First-principles data

ilmenite-type MgSiO3 / diffusion Monte Carlo on cohesion (with LDA's fixed nodes, against r2SCAN) / ΔE_coh (DMC − DFT) 0.00 eV per atom
monoclinic Ba1 O2 Pb1 (C2/c) / hybrid DFT (HSE06) / theoretical energy band gap 2.65 eV